First-principles data

1. Ta2Sn2S7Se [P3m1, No. 156]: r2SCAN+SOC calculated Eg 0.00 eV